We ran RPBE on Cu in an interstitial site at the (11-22) twin boundary of WC-structured TaN (0.84 nm² per solute atom) (remark: not checked against measurements) and found that its E_seg at the most stable site, relative to a bulk TaN interstitial site (negative = bound) is -7.26 eV.